Calculated properties

amorphous Ga-Zn mixed oxide with a molar Ga-to-Zn ratio of 2:1, O atom (bonded to 1 Ga and 2 Zn; 3.26 Å from the defect) at an O vacancy holding one H (charge +1; as H on metal; the missing O was bonded to 3 Ga; nearest metals Ga at 1.6 Å, Ga at 2.7 Å, Ga at 3.2 Å, Ga at 3.4 Å and Zn at 3.4 Å)
functional: r2SCAN meta-GGA
remark: such values missed their lab check; a learned potential made the glass
¹⁷O quadrupole coupling constant (C_Q): 4.38 MHz
EFG asymmetry parameter η: 0.70